First-principles data

With HSE06, we obtain for MnSi4 in Im-3m (remark: doubtful; without LO-TO splitting) a highest Γ-point phonon frequency of 503 cm⁻¹.
Calculations on HfGe in Cmcm with PBEsol yield a DOS near EF (about ±0.2 eV) of 0.314 states/eV per atom.
Calculations on SrRuIrAs2 in I-4m2 (same cell size and shape as BaRuIrAs2) with PBEsol yield an electron-phonon resistivity at 300 K of 62.9 micro-ohm cm.
With PBEsol, we obtain for BaSc2S2Se2 in Cccm a relative permittivity εr (electronic contribution, averaged over directions) of 5.700 and a n∞ (orientational average) of 2.387.
With PET-OMAD-S (machine-learned potential), we obtain for K2SCl4IBr in I4 an average volume per atom of 28.0 Å³/atom.
With HSE06, we obtain for Pb4Cd2S3Se3 in C2/m an average volume per atom of 26.0 Å³/atom.
With r²SCAN, we obtain for tetragonal PtO (remark: doubtful: two programs disagree under PBEsol) a c of 5.295 angstrom. In the lab, it shows a = 3.05, c = 5.35 Å (PtS type).
With AM05, we obtain for rhombohedral perovskite LaGaO3 (remark: without LO-TO splitting) a highest Γ-point phonon frequency of 692 cm⁻¹.
With WC, we obtain for Ti3TaSn2 in P-3m1 an average volume per atom of 17.7 Å³/atom.
With MACE-MPA-0 (machine-learned potential), we obtain for HfZrNiSi3 in Amm2 a bulk modulus of 125 GPa.
Calculations on ZrSHCl in R3m with HSE06+D3(BJ) yield a lowest zone-centre optic mode frequency (negative when imaginary) of 198.5 cm⁻¹.
Calculations on anti-K2NiF4-type Ca4Bi2O (sheared by +2.25% between the [001] and [110] axes) with PBEsol (remark: without LO-TO splitting) yield a highest Γ-point phonon frequency of 313 cm⁻¹.
Calculations on Ra2SeF2 in I4/mmm with PBEsol+D4+SOC yield a lowest zone-centre optic mode frequency (negative when imaginary) of 57.56 cm⁻¹.
Calculations on Ti4RhAg in P4/mmm with MACE-MPA-0 (machine-learned potential) (remark: without LO-TO splitting) yield a highest Γ-point phonon frequency of 307 cm⁻¹.
With AM05+SOC, we obtain for ZrTiFe4 in F-43m (remark: doubtful) a DOS near EF (about ±0.2 eV) of 0.877 states/eV per atom, a largest local spin magnetic moment μ_spin of 1.920 μB and a magnitude of the largest atomic orbital magnetic moment of 0.046 μB.
Calculations on cubic TiAl3 ((001) biaxial strain, ε = +1%) with EAM (force field) yield an average volume per atom of 16.8 Å³/atom.
With PBEsol, we obtain for CaMg2SbAs in P3m1 (remark: without LO-TO splitting) a highest Γ-point phonon frequency of 262 cm⁻¹.
With PBEsol, we obtain for K3VO4 in Imm2 a computed minimum direct band gap of 3.231 eV.
Calculations on Mg2NiZn3 in R-3m with PBEsol yield a DOS near EF (about ±0.2 eV) of 0.312 states/eV per atom, a polycrystalline shear modulus in the Voigt-Reuss-Hill approximation of 62.26 GPa, a polycrystalline Young's modulus (Hill) of 152.6 GPa, a C11 of 167.5 GPa, a C12 of 62.84 GPa and a C13 of 42.75 GPa.
With PBEsol, we obtain for In3PAs2 in I4/mmm a DOS near EF (about ±0.2 eV) of 0.517 states/eV per atom, a polycrystalline shear modulus in the Voigt-Reuss-Hill approximation of 33.58 GPa, a polycrystalline Young's modulus (Hill) of 87.73 GPa, a C11 of 120.5 GPa, a C12 of 74.14 GPa and a C13 of 32.00 GPa.
Calculations on kesterite Ag2ZnSiS4 with mBEEF yield an average volume per atom of 21.1 Å³/atom.
With PBEsol, we obtain for Hf2Al in P-62m a bulk modulus of 113 GPa.
With r²SCAN, we obtain for CaLiSn in I4/mmm (on the lattice of CaLiBi) (remark: without LO-TO splitting) a highest Γ-point phonon frequency of 331 cm⁻¹.
With r²SCAN, we obtain for Mg2AlIn3O8 in R-3m an average volume per atom of 12.0 Å³/atom.